crystal & case & theory & remark & binding energy of the Cu 2p3/2 photoemission line (zero at the Fermi level, calibrated using one measured line) [eV] & XPS chemical shift of Cu 2p3/2 from the substrate component [eV] \\
\hline
uncovered (111) face of copper & surface Cu atom (bonded to 9 Cu, and to Si of the adsorbate; level with the adsorbate-free surface's top heavy atom) beside reacted SiH2Br2 (split into BrH2Si (on Cu) and Br (on Cu)), adsorption density 1.14 nm⁻² & PBEsol ΔSCF on r2SCAN+rVV10 geometries & its lab check passed, but had no case like this; other products may be lower & 933.07 & 0.26 \\